TeO2 (P-3m1)
functional: DFT (r2SCAN)
magnetic moment: 0.00 μB/atom

TiSn2O6 (P4_2/mnm, no. 136)
functional: DFT (r2SCAN)
magnetic moment: 0.00 μB/atom

AlGe2 (Pmma, no. 51)
functional: DFT (r2SCAN)
magnetic moment: 0.00 μB/atom

Ta4MoReN4 (P4/mmm, no. 123)
functional: DFT (r2SCAN)
magnetic moment: 0.00 μB/atom

VCr3N (P4/nmm)
functional: DFT (r2SCAN)
magnetic moment: 0.00 μB/atom

NaDyF4 (Pnma, no. 62)
functional: DFT (r2SCAN)
remark: 4f moments left out
magnetic moment: 0.00 μB/atom

Ge2SiAs (R-3m, no. 166)
functional: r2SCAN+rVV10
magnetic moment: 0.00 μB/atom

MgI (P6_3/mmc, no. 194)
functional: r2SCAN+rVV10
magnetic moment: 0.00 μB/atom

Li3LaI6 (C2/m)
functional: r2SCAN+rVV10
magnetic moment: 0.00 μB/atom

NiCo2Se4 (Fd-3m)
functional: DFT (r2SCAN)
magnetic moment: 0.00 μB/atom

CeHfAsO6 (P312, no. 149)
functional: DFT (r2SCAN)
remark: the magnetic order is undecided
magnetic moment: 0.11 μB/atom

CsMgZnBiSe (C222_1, no. 20)
functional: DFT (r2SCAN)
magnetic moment: 0.00 μB/atom